formula, system, method, remark, result
amorphous InGaZnO4 with 6.9 OH per nm², "N atom (bonded to 2 C and Ti; accepting an H bond from O; one of 3 alike) of intact adsorbed Ti(NMe2)4, coverage 0.86 per nm²", r²SCAN on r²SCAN+rVV10 geometries, "one small patch, and a learned potential made the glass; the surface is metastable, as it has a lower form", "Bader effective charge of nitrogen in the ground state -1.25 e; net Bader charge of the core-ionized nitrogen atom, core-hole charge included -1.19 e; ΔN_Bader of the adsorbate (core-hole state minus ground state, overestimates charge transfer) 0.15; range (max − min) of N 1s shifts over like atoms in the initial-state approximation 0.39 eV"
bare Rh(111), "N atom (bonded to N and C, and to Rh of the surface) of intact adsorbed benzotriazole, coverage 1.01 per nm²", r²SCAN on r²SCAN+rVV10 geometries, -, "Bader effective charge of nitrogen in the ground state -0.67 e; net Bader charge of the core-ionized nitrogen atom, core-hole charge included -0.82 e; ΔN_Bader of the adsorbate (core-hole state minus ground state, overestimates charge transfer) 0.90"